Al substituting for Si at the Σ11 (113)[1-10] symmetric tilt grain boundary in fluorite CoSi2, one solute atom per 0.94 nm²; GGA-PBEsol (remark: not checked against measurements; the fracture surfaces are metastable); Rice-Wang ΔW_sep per solute, most favorable free-surface site on either side of the fracture (< 0 embrittling): 0.16 eV
interstitial C at the coincidence interface of NiAl(110) with two sheets of graphene, one solute atom per 1.04 nm², matched at 9:20 surface cells, rotated by 30°, graphene strained by 0.8% and -1.2%; rev-vdW-DF2 (remark: the same calculation in r2SCAN missed its lab check; an idealized interface, with no sites tried inside the graphene); solute-induced change in the work of separation per solute atom in the Rice-Wang model, solute on the NiAl side after fracture (negative = embrittling): 0.04 eV
C at the Mo/TiN coincidence phase boundary, (110) plane of Mo against the N-terminated (111) plane of TiN, one solute atom per 0.98 nm², matched at 14:13 surface cells, rotated by 0.8°, TiN strained by 0.2% and -2.7%; GGA-PBEsol (remark: the same calculation in r2SCAN missed its lab check; an idealized interface, with no sites tried inside the TiN; the fracture surfaces are metastable); solute-induced change in the work of separation per solute atom in the Rice-Wang model, solute on the TiN side after fracture (negative = embrittling): -0.40 eV
magnesium at the coincidence-lattice interface of rhodium (111) with the oxygen-terminated (0001) face of α-quartz SiO2, one solute atom per 0.81 nm², matched at 13:4 surface cells, rotated by 13.9°, SiO2 strained by -1.5% and -1.5%; GGA-PBEsol (remark: the same calculation in r2SCAN missed its lab check; an idealized interface, with no sites tried inside the SiO2; a lower, rearranged form isn't counted; the fracture surfaces are metastable; the bare oxygen-rich face may have a lower form); ΔW_sep per solute atom (Rice-Wang), solute on the Rh fracture surface, negative for embrittlement: 0.19 eV
W segregant at the coincidence interface between Cu(111) and β-Si3N4(0001), one solute atom per 0.50 nm², matched at 9:1 surface cells, rotated by 0°, Si3N4 strained by -0.3% and -0.3%; RPBE (remark: the same calculation in r2SCAN missed its lab check; an idealized interface, with no sites tried inside the Si3N4; the conductor would break within itself first; the fracture surfaces are metastable); ΔW_sep per solute atom (Rice-Wang), solute on the Cu fracture surface, negative for embrittlement: 0.70 eV
Cu at a Σ3(110) twist GB in bcc Mo, one solute atom per 0.84 nm²; GGA-PBEsol (remark: only its sign in r2SCAN was checked against measurements); Rice-Wang ΔW_sep per solute, most favorable free-surface site on either side of the fracture (< 0 embrittling): -0.57 eV
fluorine at the coincidence-lattice interface of rhodium (111) with the titanium-terminated (111) face of TiN, one solute atom per 1.00 nm², matched at 16:13 surface cells, rotated by 13.9°, TiN strained by -0.4% and -0.4%; r²SCAN (remark: this method missed its lab check; an idealized interface, with no sites tried inside the TiN; the conductor would break within itself first); ΔW_sep per solute atom (Rice-Wang), solute on the Rh fracture surface, negative for embrittlement: -1.46 eV; areal change in interface separation energy caused by the solute, solute left on the Rh surface: -0.23 J/m^2
Al at the Σ11 (113)[1-10] symmetric tilt grain boundary of fcc Cu, one solute atom per 0.85 nm²; GGA-PBEsol (remark: only its sign in r2SCAN was checked against measurements); ΔW_sep per solute atom (Rice-Wang), as-cleaved solute site, negative for embrittlement: 0.01 eV
interstitial N at the coincidence interface of Al3Sc(111) with two sheets of graphene, one solute atom per 0.87 nm², matched at 3:16 surface cells, rotated by 30°, graphene strained by 1.8% and 1.8%; rev-vdW-DF2 (remark: the same calculation in r2SCAN missed its lab check; an idealized interface, with no sites tried inside the graphene); solute-induced change in the work of separation per solute atom in the Rice-Wang model, solute on the Al3Sc side after fracture (negative = embrittling): -0.01 eV
phosphorus at the coincidence-lattice interface of iridium (111) with the nitrogen-terminated (111) face of TiN, one solute atom per 1.02 nm², matched at 16:13 surface cells, rotated by 13.9°, TiN strained by 0.8% and 0.8%; RPBE (remark: the same calculation in r2SCAN missed its lab check; an idealized interface, with no sites tried inside the TiN); ΔW_sep per solute atom (Rice-Wang), solute on the Ir fracture surface, negative for embrittlement: -0.30 eV
interstitial C in the coincidence interface between Ta-terminated WC-type TaN(0001) and Si-terminated NiSi2(111), one solute atom per 0.88 nm², matched at 7:12 surface cells, rotated by 10.9°, TaN strained by -1% and -1%; RPBE (remark: the same calculation in r2SCAN missed its lab check; an idealized interface, with no sites tried inside the TaN; the conductor would break within itself first); solute-induced change in the work of separation per solute atom in the Rice-Wang model, solute on the NiSi2 side after fracture (negative = embrittling): 1.40 eV
Sb-for-Si substitution at the Si-terminated CoSi2(111)/N-terminated TaN(0001) (WC-type) CSL interface, one solute atom per 0.86 nm², matched at 7:12 surface cells, rotated by 10.9°, TaN strained by -2.2% and -2.2%; GGA-PBEsol (remark: the same calculation in r2SCAN missed its lab check; an idealized interface, with no sites tried inside the TaN; a lower structure may exist; the clean interface may be only metastable; the conductor would break within itself first; the fracture surfaces are metastable); solute-induced change in the work of separation per solute atom in the Rice-Wang model, solute on the TaN side after fracture (negative = embrittling): -0.27 eV
P substituting for Al at the Σ3 (112)[1-10] symmetric tilt grain boundary in L12 Al3Sc, one solute atom per 1.64 nm²; RPBE (remark: not checked against measurements; the cut leaves faces that lie above the crystal's plain ones); Rice-Wang ΔW_sep per solute, most favorable free-surface site on either side of the fracture (< 0 embrittling): -0.64 eV
C_Si at the (131) twin boundary in C54 TiSi2, one solute atom per 0.73 nm², with a the shortest axis and c the longest; GGA-PBEsol (remark: not checked against measurements); Rice-Wang ΔW_sep per solute, most favorable free-surface site on either side of the fracture (< 0 embrittling): -0.38 eV
Sb on the Si site at the coincidence interface between B20 CoSi(001) and Ti-terminated TiN(111), one solute atom per 1.15 nm², matched at 6:15 surface cells, rotated by 0°, TiN strained by 1.5% and -2.4%; GGA-PBEsol (remark: the same calculation in r2SCAN missed its lab check; an idealized interface, with no sites tried inside the TiN; the interface was relaxed in a higher electronic state; the conductor would break within itself first); solute-induced change in the work of separation per solute atom in the Rice-Wang model, solute on the CoSi side after fracture (negative = embrittling): -1.44 eV
Cl substituting for Ni at the Σ3 (111)[1-10] symmetric tilt grain boundary in fluorite NiSi2, one solute atom per 0.88 nm²; r²SCAN (remark: not checked against measurements); Rice-Wang ΔW_sep per solute, most favorable free-surface site on either side of the fracture (< 0 embrittling): -2.67 eV; change in work of separation per area, solute in the most favourable surface site on either side of the fracture: -0.49 J/m^2; FS segregation energy of the solute from a substitutional site in bulk NiSi2, minimum-energy site on either fracture surface (negative = bound): -5.56 eV